Computed values

At the binary-encounter-Bethe (BEB) theory on Hartree-Fock orbitals with an ωB97M-V threshold level, gaseous LuF (name: lutetium monofluoride) (remark: not checked against measurements; Hartree-Fock's electronic state may differ from DFT's) shows a total electron-impact ionization cross section at 8 eV of 0.285 Å², a total electron-impact ionization cross section at 10 eV of 1.11 Å², a total electron-impact ionization cross section at 12 eV of 1.79 Å², a total electron-impact ionization cross section at 15 eV of 2.54 Å², a total electron-impact ionization cross section at 20 eV of 3.51 Å² and a total electron-impact ionization cross section at 30 eV of 4.65 Å².
At the CCSD(T)//ωB97X-D3(BJ) level, the gas-phase dissociation MoO2(OH) → MoO(OH) + O (remark: not checked against measurements; some of this molecule's thresholds have a large triples correction) shows a bond dissociation energy at 0 K of 6.38 eV.
According to ωB97X-D3(BJ), gaseous WCl3Br2⁺ (singlet, cation of: dibromotrichlorotungsten) has a shortest W-Cl distance (center to ligand) of 2.202 Å, a longest W-Cl distance (center to ligand) of 2.235 Å, a W-Br distance (center to ligand) of 2.332 Å, a Br-W-Br angle of 117 degrees, a smallest Br-W-Cl angle of 90 degrees and a largest Br-W-Cl angle of 122 degrees.
According to transition-state theory on rev-vdW-DF2//r2SCAN+rVV10, the reaction MoO2Br* + H2 → MoHO2* + HBr on a-Si3N4 with chemisorbed MoO2Br (NH2: 4.3 nm⁻², NH: 4.3 nm⁻², formed via N-H* + MoO2Br2 → N-MoO2Br* + HBr) (1.16 nm² cell, gas at 10 Pa) (remark: not checked against measurements; its edge-sharing tetrahedra may be unusually reactive; one patch of a glass that a learned potential made; the precursor's own reaction is doubtful; the slab has a lower form) has a Arrhenius activation energy of the reaction from the adsorbed state (250 °C) of 1.22 eV, a log10 of the rate constant of the reaction from the adsorbed state in s⁻¹ (250 °C) of -1.8 and a log10 of the reaction probability per collision (250 °C) of -14.4.
At the ωB97M-V//ωB97X-D3(BJ) level, the gas-phase ion-pair formation e⁻ + LuH2 → LuH⁺ + H⁻ + e⁻ (remark: not checked against measurements) shows a thermochemical threshold energy at 0 K of 8.25 eV.
At the DFT-LDA level, Ti-substituted Hf0.5Zr0.5O2 (monoclinic, P21/c) with a Ti cation fraction of 6.25% (clamped to the polar phase's (001) plane at -1% biaxial strain, in its own lowest orientation, one quasi-random Hf15Zr15Ti2O64 cell) (remark: not checked against measurements) shows an energy relative to the polar Pca21 film of -40.4 meV per formula unit.
At the HSE06 (partly with r2SCAN force constants) + T-matrix level, the point defect Zn_Al in zinc-blende AlP (charge -1) (remark: not checked against measurements; the defect's scattering is probably a little low; a weak resonance can come from the cell's size) shows a resonant phonon-scattering frequency of 2.9 THz.
According to r²SCAN, the point defect Pd_Hf in baddeleyite-type HfO2 (charge 0) has a Bader charge of Hf (one atom 3.1 Å from the defect's centre) of 2.64 e, a Bader charge of Hf (one atom 3.3 Å from the defect's centre) of 2.65 e, a Bader charge of Hf (mean over 2 atoms 3.4 Å from the defect's centre) of 2.65 e, a Bader charge of O (one atom 3.4 Å from the defect's centre) of -1.30 e, a Bader charge of Hf (mean over 2 atoms 3.6 Å from the defect's centre) of 2.65 e and a Bader charge of O (one atom 3.6 Å from the defect's centre) of -1.29 e.
At the r2SCAN+rVV10 level, AlN(10-10), starting from the clean surface, with 3.2 N per nm² each exchanged for 3 Cl (0.93 nm² cell) shows a mean Bader charge (added Cl bonded to 2 Al) of -0.86 e and a mean Cl-Al bond length (added Cl bonded to 2 Al) of 2.311 Å.
According to PBEsol ΔSCF on r2SCAN+rVV10 geometries, hydroxylated h-La2O3(0001) with 10.0 OH nm⁻² (remark: its lab check passed, but had no case like this; one of several forms of this termination; the surface is metastable, as it has a lower form; the substrate's O line converged slowly) has a core-level O 1s binding energy (interior line, about 6 Å deep, from the vacuum level, calibrated to one measured line) of 532.34 eV.
According to r2SCAN+rVV10//rev-vdW-DF2, CH3N(C)CH2 adsorbed on the Al/Co-terminated CoAl(110) surface (remark: the same calculation in rev-vdW-DF2 missed its lab check; the slab's lower magnetic state isn't used) has a formation energy (against CH4(g), NH3(g) and H2(g)) of 3.37 eV.
According to r²SCAN, substitutional Ga solute on the Zr site at the (0001) deformation fault (I2) in Zr (space group P6_3/mmc) has a distance from Ga to its nearest atom (on the site nearest the fault plane) of 3.106 Å, a distance from Ga to its nearest atom (far from the fault) of 3.093 Å and a relaxation volume (far from the fault) of -10.7 Å³.
According to ωB97M-V//ωB97X-D3(BJ), gaseous PtI (name: platinum monoiodide) (remark: not checked against measurements; includes a large, rough spin-orbit shift) has a vertical ionization energy of 8.68 eV and an adiabatic electron affinity of 2.07 eV.
According to PBE0-D3(BJ)//ωB97X-D3(BJ), the gas-phase dissociation SbCl → Sb + Cl (remark: not checked against measurements) has a bond dissociation energy at 0 K of 3.18 eV.
According to CCSD(T)//PBE0-D3(BJ), the gas-phase reaction SiMe3(NEtMe) → SiMe3(NHMe) + C2H4 (remark: not checked against measurements) has a reaction enthalpy at 298 K of 72.5 kJ/mol.
At the r²SCAN level, the point defect B_i in theta-TaN (space group P-6m2) (in the lowest form on its migration path) (remark: a rival form or path lies close; not checked against measurements) shows a lowest principal value of the elastic dipole (positive if it expands the crystal) of 15.8 eV, a middle principal value of the elastic dipole (positive if it expands the crystal) of 16.6 eV and a highest principal value of the elastic dipole (positive if it expands the crystal) of 37.5 eV.
According to r2SCAN-D4//ωB97X-D3(BJ), the gas-phase dissociation LaH(NHMe)2 → LaH(NHMe) + NHMe (remark: not checked against measurements) has a bond dissociation energy at 0 K of 3.55 eV.
At the r2SCAN ΔSCF on r2SCAN+rVV10 geometries level, an I atom (bonded to Si; one of 3 alike) of intact adsorbed SiI4 on clean NiAl(110) surface (coverage 1.08 per nm²) (remark: not checked against measurements; at best metastable, as a reacted form is lower) shows a core-level I 3d5/2 binding-energy shift (relative to I bonded to Si in gaseous SiI4, after adding the adsorbate-free surface's work function) of -1.69 eV, an initial-state part of the I 3d5/2 shift (relative to I bonded to Si in gaseous SiI4, after adding the adsorbate-free surface's work function) of 0.54 eV and a final-state (screening) part of the I 3d5/2 shift (relative to I bonded to Si in gaseous SiI4, after adding the adsorbate-free surface's work function) of -2.23 eV.
According to rev-vdW-DF2, CH2CCHCCH2_ads → CH2CCHCCH_ads + H_ads on aluminum-terminated RuAl(100) has a C-H distance in the transition state (breaking bond) of 1.77 Å, a magnitude of the transition state's imaginary frequency (rigid slab) of 776 cm-1, a net Bader charge on the adsorbate in the transition state of -3.40 e and a zero-point correction to the forward barrier of -0.16 eV.
According to ωB97M-V//PBE0-D3(BJ), the gas-phase reaction ZrCp(NMe2)3 + NH3 → Zr(NH2)(NMe2)3 + CpH (remark: not checked against measurements; the barrier from the reactants' complex may be much higher) has an activation enthalpy at 298 K (one step, from separated reactants) of 131.6 kJ/mol, a Gibbs energy of activation at 298 K and 1 bar (one step, from separated reactants) of 175 kJ/mol, a Gibbs energy of activation at 500 K and 1 bar (one step, from separated reactants) of 206 kJ/mol and a Gibbs energy of activation at 700 K and 1 bar (one step, from separated reactants) of 237 kJ/mol.
At the HSE06 on r2SCAN geometries level, an O atom (of a hydroxyl; neighbours Ga at 2.04 Å (which has 5 O), Zn at 2.12 Å (4 O), Zn at 2.16 Å (4 O); H at 0.969 Å; 0.97 Å from the defect) at interstitial H (charge -1; as a hydroxyl; nearest metals Ga at 2.3 Å, Zn at 2.4 Å, Zn at 2.5 Å, Zn at 2.5 Å and In at 3.1 Å) in amorphous multicomponent oxide with In, Ga and Zn cations in a mole ratio of 1:1:2 (remark: such values missed their lab check; a learned potential made the glass; it may ionize in a larger cell; metals trap two of the electrons, and in HSE06 such forms are almost never as stable as charge +1) shows a quadrupole coupling C_Q of ¹⁷O of -5.87 MHz and a field-gradient asymmetry η of 0.25.
According to HSE06 ΔSCF on r2SCAN+rVV10 geometries, a surface Si atom (bonded to O and 2 Si, and to O of the adsorbate; 1.4 Å below the adsorbate-free surface's top heavy atom) beside reacted hexafluoroacetylacetone (enol) (inserted into a surface Si-Si bond) on silicon (100) surface (2×1) whose dimers each carry one hydrogen atom and one OH group, with all the groups on the same side of the row (coverage 0.85 per nm²) (remark: its lab check passed, but had no case like this; other products may be lower) has a core-level Si 2p3/2 binding energy (from the vacuum level of the adsorbate-free surface, calibrated to one measured line) of 105.60 eV and a core-level Si 2p3/2 binding-energy shift (relative to the substrate's own line) of 1.92 eV.
According to r²SCAN, the Σ75 (7-51)[11-2] symmetric tilt grain boundary in fcc Al has a radius of the largest interstitial hole, to the nearest nucleus of 1.99 Å.
According to PBEsol on HSE06 geometries, F_O-V_Si in sinoite (Si2N2O) (charge -2, spin 1/2, about C1 symmetry, nucleus: Si with 1 O at 1.63 Å and 3 N at 1.68 to 1.76 Å, 1.68 Å from the atom with the most spin, mean of 2 alike) has a net spin on the atom (in its Voronoi cell) of 0.008 electrons.
At the HSE level, interstitial H near the a-Al2O3/a-In3GaZn2O8 interface (0.2 Å into the amorphous Al2O3 from interface 2, bonded to 1 O at charge +1, bonded to 1 Ga at charge -1) (remark: one site in one model; a metastable level; the H stays a proton, with its electrons on the stack's own atoms; this method missed its lab check; includes rebonding) shows a vertical level above valence band of amorphous In3GaZn2O8 (charge -1 to 0) of 0.05 eV, a relaxation energy after the vertical transition (charge -1 to 0) of 2.22 eV and a mass-weighted displacement ΔQ between the charge states (0/-1) of 4.2 amu^½ Å.
According to PBEsol + dilute-defect thermodynamics, Al3 Pd2 (space group P-3m1) (0.2 at.% excess Al) (remark: the same calculation in r2SCAN missed its lab check on diffusion in compounds; a lower path may exist) has an effective activation energy at 300 °C of diffusion by the Al antisite-vacancy pair, formation plus migration (in the basal plane) of 2.14 eV, an effective activation energy at 300 °C of diffusion by the Pd antisite-vacancy pair, formation plus migration (in the basal plane) of 6.25 eV and an effective activation energy at 300 °C of diffusion by the divacancy, formation plus migration (in the basal plane) of 3.85 eV.
According to LAK on r2SCAN geometries, an O atom (bonded to 1 In, 1 Ga and 1 Zn; 1.46 Å from the defect) at interstitial H (charge +1; as a hydroxyl; nearest metals Zn at 2.4 Å, Zn at 2.5 Å, Zn at 2.6 Å, Ga at 2.6 Å and In at 2.6 Å) in amorphous InGaZnO4 (cooled at 270 K/ps) (remark: such values missed their lab check; a learned potential made the glass) has a quadrupole coupling C_Q of ¹⁷O of 3.60 MHz.
At the transition-state theory on rev-vdW-DF2//r2SCAN+rVV10 level, Ge2H6 adsorbed on Si0.5Ge0.5(100)-2×1 surface with one chlorine atom bonded to each end of every dimer (1.22 nm² cell, gas at 10 Pa) (remark: not checked against measurements; a lower, reacted state exists; one random arrangement of the alloy) shows a log10 of the equilibrium fractional coverage by the intact molecule, ignoring reactions (250 °C) of -9.9.
According to rev-vdW-DF2, an ordered monolayer of the thiol C11H24OS (R-SH → RS* + ½ H2, R = 11-hydroxyundecyl) on bare Ru(0001) (remark: not checked against measurements; a small difference, which magnifies errors) has a reaction energy per added molecule (on going from 3.97 to 4.54 per nm², negative if favourable) of -3.1 eV and a reaction energy per added molecule (on going from 4.54 to 5.29 per nm², negative if favourable) of -2.6 eV.
At the ωB97M-V/SMD//B3LYP-D4 level, the aqueous silicon oxynitride etch step in which water breaks the Si-O bond of the model cluster Si(NH2)2(OH)-OSiH3 with the help of H3PO4 (3 further explicit waters, etchant at 1 mol/L, associative path) (remark: this method missed its lab check) shows an electronic energy of the seventh transition state relative to the separated reactants (H transfer) of -114.8 kJ/mol, an electronic energy of the seventh intermediate relative to the separated reactants (adduct) of -117.4 kJ/mol, an electronic energy of the eighth transition state relative to the separated reactants (H transfer) of -110.9 kJ/mol, an electronic energy of the eighth intermediate relative to the separated reactants (adduct) of -113.4 kJ/mol, an electronic energy of the ninth transition state relative to the separated reactants (Si-O breaks) of -102.5 kJ/mol and an electronic energy of the product complex relative to the separated reactants of -137.5 kJ/mol.
At the HSE level, Ga-site Tc in β-Ga2O3 (Ga site in a shell of 6 O, mean radius 2.00 Å, charge states +1 and 0 with net moments of 3 μB and 2 μB respectively) (remark: the host also self-traps holes; such values missed their lab check) shows an emission width at 0 K (hole capture at charge 0) of 0.53 eV.
According to HSE, a vacancy of In in bixbyite In2O3 (space group Ia-3) (on the In site with 6 O neighbours at a mean 2.19 Å, net spin 0 μB at charge -1 and 1 μB at charge -2, in a metastable form at charge -1) (remark: one charge is never the lowest (negative U); a lower electronic state was found; the host also self-traps holes; such energies were too low in their lab check) has a vertical photoionization energy (hole release from charge -1) of 0.67 eV.